With LDA, we obtain for NaTaO3 crystallized in a perovskite lattice (stress-free Pnma structure, pseudocubic axes a ≤ b ≤ c, single domain, 0 K, constant strain) (remark: the same calculation in r2SCAN+rVV10 missed its lab check; the soft mode is very sensitive to the pseudopotentials) a permittivity between fields of ±1 MV/cm (along b) of 101, a polarization induced by 1 MV/cm (along b) of 8.84 μC/cm² and an energy density stored at 1 MV/cm (along b) of 4.23 J/cm³.